First-principles data

Crystal & Space group & experimental value & Functional & Calculated band gap [eV] \\
\hline
Co(IO3)3 & R-3, rhombohedral & - & HSE & 2.6 \\
CaGeP2 & Pna2_1, orthorhombic & - & HSE & 2.0 \\
SrLaCoTiO6 & R-3 & - & r2SCAN+U & 2.5 \\
Rb2NbOBr5 & I4mm & - & GW (G0W0 from r2SCAN) & 3.7 \\
TlBe2F5 & R3 & - & r2SCAN+rVV10 & 5.3 \\
stibnite (Sb2S3) & Pnma, orthorhombic & band gap 1.62 eV & r2SCAN+rVV10 & 1.3 \\
RbAlF4 (rubidium aluminum fluoride) & Pmmn, orthorhombic & - & HSE & 9.6 \\
GdPt3B2 (gadolinium platinum boride) & P6/mmm, hexagonal & - & r²SCAN & 0.0 \\
CaAlBO4 & Pnma & - & evGW0 & 8.6 \\
cinnabar HgTe & P3_121, trigonal & HgTe (F-43m): band gap 0.0 eV (300 K) & HSE & 1.2 \\
Sr2ZnWO6 (strontium zinc tungsten oxide) & C2/m, monoclinic & - & HSE & 4.7 \\
KLiBe2H6 (potassium lithium beryllium hydride) & I4/mmm, tetragonal & - & HSE & 4.2 \\
LiScTiO4 (lithium scandium titanium oxide) & P1, triclinic & - & r2SCANh & 3.9 \\
CsBiTa2O7 (cesium bismuth tantalum oxide) & Amm2, orthorhombic & - & DD-r2SCANH with spin-orbit coupling & 5.5 \\
MoSb2O6 & P-1, triclinic & - & r2SCANh & 2.5 \\
plumboselite (Pb3O2(SeO3)) & Cmc21 & - & r2SCAN+rVV10 & 3.0 \\